Formula  Symmetry  Case  Functional  Remark  Result
Sn2WO5  #14  -  r²SCAN+rVV10  -  mass per unit volume 6.36 g/cc; decomposition energy (negative if stable) 29 meV per atom; atomisation energy per atom 5.59 eV atom⁻¹
ErInO3  #185  -  r²SCANh  -  mass per unit volume 8.07 g/cc; decomposition energy (negative if stable) 13 meV per atom
Dy4SnTe3  #139  -  r²SCAN+rVV10  -  V/N 28.9 Å^3/atom
Li2PbGeS4  #121  -  r²SCAN+rVV10  -  V/N 20.6 Å^3/atom
CoIn6O12  #148  -  HSE06  -  calculated E_gap 0.40 eV
RbH2I3O9 (-111) surface  #1  -  r²SCAN+rVV10  -  specific surface energy 0.36 J/m²
FeIrO4  P2/c  temperature: 300  Boltzmann equation in r²SCAN+U  without scattering by electrons or spins; metallic, and in good metals electrons carry most of the heat; the lattice part leaves out scattering by electrons, so may be too high  κl,avg at T = 300 K from r²SCAN+U 13.49 W/(m K); minimum over directions of the lattice thermal conductivity κl at 300 K from Boltzmann transport using r2SCAN with a Hubbard U correction 11.50 W/(m K); ratio of κph along the most conductive direction to that along the least conductive (300 K, Boltzmann equation, r²SCAN+U) 1.49
Mg3MnTe4  P-4m2  temperature: 300, grain: 50, mass of: Mg, mass: 112.4  Boltzmann equation in r²SCAN, with Mg's mass set to 112.4  without scattering by spins  b-axis lattice thermal conductivity at 300 K (BTE, r2SCAN) with the atomic mass of one element changed 7.49 W/(m K); r²SCAN Boltzmann transport lattice thermal conductivity κ_lat along c at 300 K with an artificial mass for one element 7.02 W/(m K); average lattice thermal conductivity at 300 K for a grain size of 50 nm (BTE, r2SCAN, atomic mass of one element modified) 2.53 W/(m K)
Mg2ZnS3  Cmc21  temperature: 300, grain: 20  HSE06  -  component of the lattice thermal conductivity tensor along c at 300 K (DFT-HSE06, BTE) 15.79 W/(m K)
Ag2CdSiS4  #7  temperature: 300  r2SCAN  -  c-axis lattice thermal conductivity at 300 K from the Boltzmann transport equation with r2SCAN 0.56 W/(m K)
InTi4S8  #216  -  r2SCAN  -  V/N 20.3 Å^3/atom
AgZnGaS3  #8  -  DD-r²SCANH with spin-orbit coupling  -  calculated E_gap 2.38 eV
HfSiO4  I41/amd  -  TASK  -  calculated difference between the minimum direct gap and the fundamental gap with the TASK functional 0.33 eV
Y3Se2  R-3m  -  r²SCAN+rVV10  -  ΔHf -1.64 eV atom⁻¹
ZnAl2GeN4  I-42m  -  r²SCAN, on the structure from HSE06, of the electrons alone, at long wavelengths  -  refractive index n (r2SCAN) 2.202; birefringence calculated with r²SCAN 0.004
Cu2TiSe3  C2/m  -  r²SCAN+rVV10  -  lattice contribution to the thermal conductivity at 300 K, maximized over direction (Boltzmann equation, r2SCAN functional) 3.26 W/(m K)
AgHg2AlSe4  #121  -  HSE06  -  ΔHf -0.54 eV atom⁻¹
Er2Pd3In  P-3m1  -  r2SCAN  -  ΔHf -0.92 eV atom⁻¹
Cd2Sn2Bi3P  #5  temperature: 300  Boltzmann equation in PET-MAD, on a structure that the potential relaxed and DFT didn't  without scattering by electrons; metallic, and in good metals electrons carry most of the heat; the lattice part leaves out scattering by electrons, so may be too high  isotropic average of the lattice thermal conductivity κl at 300 K from MLP-based BTE calculations 1.73 W/(m K); lattice thermal conductivity along the most conductive direction at 300 K from the Boltzmann transport equation with a machine-learned potential 1.82 W/(m K); smallest eigenvalue of κ_lat (ML potential, phonon BTE, T = 300 K) 1.57 W/(m K); max/min LTC anisotropy at 300 K (MLIP-BTE) 1.16; direction-averaged LTC in the isotopically pure limit at 300 K (MLP-based phonon BTE) 1.74 W/(m K); 300 K lattice thermal conductivity (LTC) along a from the Peierls–Boltzmann equation using a machine-learned potential 1.79 W/(m K)
CaZnSiO4·H2O  Cc  -  r2SCAN  -  net magnetic moment μ 0.00 μB/atom
Pb2IClF2  #129  -  r²SCAN+rVV10  -  elastic shear modulus 17 GPa; Young's modulus E 45 GPa
PtCdBi  #216  -  r2SCAN  -  V/N 23.5 Å^3/atom
HgCdS2  Pna21  temperature: 300  PBEsol  -  largest principal value of the PBEsol BTE lattice thermal conductivity tensor at 300 K 1.43 W/(m K); orientation-averaged κph at 300 K with all elements monoisotopic, from PBEsol Boltzmann transport 1.40 W/(m K); 4ph share of the total scattering rate of heat-carrying phonons in a PBEsol phonon BTE calculation at 300 K 33.5 %; MFP above which phonons contribute half of κL at 300 K from the Boltzmann transport equation with PBEsol 41.4 nm; PBEsol lattice thermal conductivity κa at T = 300 K from the Peierls–Boltzmann equation 1.43 W/(m K); lattice thermal conductivity along the b axis at 300 K from the Boltzmann transport equation with PBEsol 1.33 W/(m K)
CaPd8  I4/mmm  -  r2SCAN  -  electrical resistivity due to phonon scattering at 300 K in the direction of highest conductivity (r²SCAN plus any spin-orbit coupling correction) 14.47 μΩ-cm